Calculated properties

We ran HSE06 on an interstitial Ag atom (Ag_i) in Ge4Se3S in P-1 (alloy with an ordered atomic arrangement) and found that its closest silver–germanium distance, charge state +1 is 2.47 angstrom and its closest silver–sulfur distance, charge state -1 is 2.48 angstrom.